Calculated properties

## orthorhombic Ag5MgS4 in Immm
r²SCAN results
maximum ρλ over the transport axes: 37.3 ×10⁻¹⁶ Ω m²

## tetragonal MgAg5Sb in P4/mmm
r²SCAN results
plasma energy ħω_p: 6.82 eV
RMS Fermi velocity: 9.81 ×10⁵ m/s
ρ_0 × λ: 11.0 ×10⁻¹⁶ Ω m²
lowest free-carrier plasma energy: 6.51 eV
Drude plasma energy (maximum over directions): 7.39 eV
best-axis ρλ: 9.90 ×10⁻¹⁶ Ω m²

## YAuZn3 in Cmcm
r²SCAN results
incompressibility: 94 GPa

## monoclinic Ba2Ga2Sn in C2/m
r²SCAN results
distance between nearest gallium atoms: 2.43 Å
shortest Ga–Sn bond length: 2.74 Å
shortest Ba–Ga bond length: 3.41 Å
shortest Ba–Sn bond length: 3.58 Å

## BaTe2 in I4/mcm
r²SCAN+rVV10 results
average volume of barium atoms by Bader partitioning: 28.5 Å³
average volume of tellurium atoms by Bader partitioning: 43.6 Å³

## tetragonal Ba2PdPt3Ga4 in P-4m2
r²SCAN results
real permittivity ε′ at 633 nm: -8.2
imaginary part of the relative permittivity at 633 nm: 14

## tetragonal Sr2La2MgMnO8 in P4/mmm
HSE06 results
theoretical smallest direct band-gap energy E_g,dir: 1.58 eV

## V3Mo2B6 in Cmmm
r²SCAN results
unscreened intraband plasma energy: 4.66 eV
minimum principal-axis bare plasma energy ħω_p,min: 4.14 eV
plasmonic figure of merit −ε′/ε″ at 633 nm: 0.08
solar absorptivity of the opaque material: 40 %
luminous transmittance of a 10 nm thick film: 25 %
spectral width of the hyperbolic regime: 0.00 eV

## Pb2VO(PO4)2 in P21/c
r²SCAN+U results
energy above the convex hull: 0.0 meV per atom
D_calc: 5.78 g/cm^3
ΔH_f (incl. SOC): -2.248 eV per atom

## CaCuGe3 in C2/m
r²SCAN results
real permittivity ε′ at 633 nm: 0.20
imaginary part of the relative permittivity at 633 nm: 21

## tetragonal Mn2TaGe in I4/mmm
r²SCAN results
number of electrons in occupied 4p states per Ge atom: 3.2
germanium 4p band centre (filled states only, Fermi level at zero): -4.14 eV

## orthorhombic BaPtBi in Imma
r²SCAN+rVV10 results
electronic density of states at the Fermi level N(E_F): 0.41 per eV per atom